First-principles data

DD-PBE0 on HSE06 geometries gives B on Si's site next to B on Si's site in α-quartz SiO2 (P3221) (charge -1, spin 1/2, about C1 symmetry, nucleus: O with 2 B at 1.59 to 1.61 Å, with the most spin) an isotropic ¹⁷O hyperfine coupling a of -78.9 MHz, an axial ¹⁷O hyperfine coupling b (A∥ = a + 2b) of -140 MHz, a quadrupole coupling eQVzz/h of ¹⁷O of -14.1 MHz and a net spin on the atom (in its Voronoi cell) of 0.929 electrons. r2SCAN on HSE06 geometries predicts that a C dopant on an O site in m-HfO<sub>2</sub> (charge -1, spin 1/2, on the O site with 4 Hf at a mean 2.20 Å, about C1 symmetry, nucleus: O with 3 Hf at 2.04 to 2.15 Å, 2.91 Å from the atom with the most spin) (remark: this charge is never the stable one; in a test radical the isotropic part was over 25% off the all-electron value) has an isotropic ¹⁷O hyperfine coupling a of -9.64 MHz and an axial ¹⁷O hyperfine coupling b (A∥ = a + 2b) of -4.42 MHz. DD-PBE0 on HSE06 geometries gives a F dopant on an O site in theta-Al<sub>2</sub>O<sub>3</sub> (charge 0, spin 1/2, on the O site with 3 Al at a mean 1.79 Å, about Cs symmetry, nucleus: O with 4 Al at 1.80 to 1.99 Å, 1.8 Å from the atom with the most spin, mean of 2 alike) (remark: this charge is never the stable one) an isotropic ¹⁷O hyperfine coupling a of -64.2 MHz, an axial ¹⁷O hyperfine coupling b (A∥ = a + 2b) of -6.24 MHz, a quadrupole coupling eQVzz/h of ¹⁷O of -0.76 MHz and a net spin on the atom (in its Voronoi cell) of 0.051 electrons. PBEsol on HSE06 geometries gives a Si dopant on a Zr site in monoclinic O<sub>2</sub>Zr (P2<sub>1</sub>/c) (charge -1, spin 1/2, about C1 symmetry, nucleus: O with 3 Zr at 2.06 to 2.17 Å, 2.82 Å from the atom with the most spin) an isotropic ¹⁷O hyperfine coupling a of -23.7 MHz, an axial ¹⁷O hyperfine coupling b (A∥ = a + 2b) of -2.09 MHz, a quadrupole coupling eQVzz/h of ¹⁷O of -1.02 MHz and a net spin on the atom (in its Voronoi cell) of 0.032 electrons. HSE06 predicts that an Ir dopant on a Ga site in GaInO<sub>4</sub>Zn (P2/m) (Ga and Zn ordered in rows, charge +3, spin 1/2, about Cs symmetry, nucleus: O with 1 Ir at 1.92 Å and 3 In at 2.30 to 2.33 Å, 1.92 Å from the atom with the most spin) has an isotropic ¹⁷O hyperfine coupling a of -9.15 MHz, an axial ¹⁷O hyperfine coupling b (A∥ = a + 2b) of -18.7 MHz, a quadrupole coupling eQVzz/h of ¹⁷O of -5.57 MHz, a field-gradient asymmetry η of 0.64, a net spin on the atom (in its Voronoi cell) of 0.107 electrons and a net s spin on the atom (in its PAW sphere) of 0.002 electrons.